DFT results

Within r²SCAN+rVV10, Ba4BrTe3 [I4/mmm, tetragonal] is found to have a K0 of 33 GPa.